crystal; case; theory; remark; result
thermal ALD of ruthenium films on the (0001) surface of ruthenium by successive exposures to (η5-C5H5)Ru(CO)2(C2H5), O₂ and H₂; doses: 10 Pa for 2 s then 100 Pa for 10 s then 100 Pa for 10 s, with 5 s purges; a mean-field microkinetic model on optB88-vdW//rev-vdW-DF2 (worse than guessing on published processes); "this model missed its lab check; the model has no sink for the precursor's carbon, so any that stays limits growth; no growth of Ru, with solid C favoured; that may be false, as this functional puts deposition too far uphill"; net Ru growth per cycle (200 °C) 0.00 atoms/nm²
thermal ALD of RuSi on Ru/Si-terminated CsCl-type RuSi(110) from Ru(acac)3, then SiH4, then H2; doses: 10 Pa for 2 s then 100 Pa for 10 s then 100 Pa for 10 s, with 5 s purges, acac: acetylacetonate; a mean-field microkinetic model on rev-vdW-DF2 (worse than guessing on published processes); "this model missed its lab check; the model has no sink for the precursor's carbon, so any that stays limits growth; saturation is unsure, as dense layers rebuild the surface; self-limited growth, off the film's composition, with solid SiO2 favoured"; "net Ru growth per cycle (300 °C) 0.27 atoms/nm²; net Si growth per cycle (300 °C) 0.40 atoms/nm²"